Compound & Space group & Case & Method & Remark & Result \\
\hline
BiRh₄Zr₄Sb₃ & P4̄3m & - & r2SCAN & - & formation energy per atom -1.06 eV per atom \\
Au₄ScZr₃ & I4mm & - & MACE-MPA-0 (machine-learned potential) & - & lowest zone-centre optic mode frequency (negative when imaginary) 46.13 1/cm \\
Ta2Ru6AlZn3 & I4mm & - & PBEsol & - & calculated band gap Eg 0.00 eV \\
Au₄Pd₆EuLa & Immm & - & MACE-MPA-0 (machine-learned potential) & without LO-TO splitting & highest Γ-point phonon frequency 213 1/cm \\
BeTe & P4₂/mnm & at 2 GPa & vdW-DF2 & - & volume per atom 24.3 A^3/atom \\
Li₃PSe₄ & P4̄3m & - & SCAN+rVV10 & - & calculated smallest valence-to-conduction band gap at the same k-point 2.442 eV \\
SnInNb & Cmcm & on the lattice of ZrInSn & SevenNet-0 (machine-learned potential) & without LO-TO splitting & highest Γ-point phonon frequency 187 1/cm \\
Si₂GeSn & P3m1 & - & r2SCAN & - & electronic density of states near the Fermi level (within about 0.2 eV) 0.072 states/eV per atom \\
Na₄KBr₅ & R3̄m & - & HSE06 & - & lowest zone-centre optic mode frequency (negative when imaginary) 36.25 1/cm \\
ZnO & - & -3% biaxial strain in the (10-10) plane & r2SCAN & - & E(ε) − E(0) 12.18 meV atom⁻¹; half-trace of the in-plane stress tensor (compression negative) -5.397 GPa \\
NbTaGa₂Ba₂O₁₀ & P1̄ & +2.4% biaxial strain in the (001) plane, other dimensions held & r2SCAN & - & static εr 35.6 \\
Zr4V4SnGe3 & I4mm & - & PET-MAD-S 1.6 (machine-learned potential) & - & volume per atom 17.7 A^3/atom \\
ZrGe₂O₆ & P3̄1m & +6.75% shear strain between [11-20] and [0001] & LDA & - & mean high-frequency relative permittivity 4.619; direction-averaged n(0) 2.149 \\
Cs₂GeF₂Cl₄ & I4/mmm & +3% biaxial strain in the (001) plane, other dimensions held & r2SCAN+D3(BJ)-ATM & - & calculated band gap Eg 3.78 eV \\
ZnMgSe₂ & Pmn2₁ & - & PBEsol & - & lowest zone-centre optic mode frequency (negative when imaginary) 55.67 1/cm; mean high-frequency relative permittivity 7.063; direction-averaged n(0) 2.658 \\
NbTaCN & Imm2 & on the lattice of TaMoCN & r2SCAN & - & avg. NN distance rNN 2.197 Å; average Nb-site bond length (6 nearest neighbors) 2.232 Å \\